Computed values

Task: estimate the r²SCAN result for the recoil ejection of HfCl from the surface of hydroxylated monoclinic HfO2(001), with 7.6 bridging OH per nm², then modified (OH replaced by Cl: 5.7 per nm²) (kick along the outward surface normal applied to HfCl as a unit, bridging ligands included, 4 Hf-O, 1 Hf-Cl and 1 Cl-Hf surface bonds, Hf 2.52 Å beneath the topmost atom, 1.06 nm² supercell, T = 0 K).
Answer: average Bader charge on the bonded Cl neighbours prior to recoil -0.68 e, average Bader charge on the bonded Hf neighbours prior to recoil 2.62 e and average Bader charge on the bonded O neighbours prior to recoil -1.29 e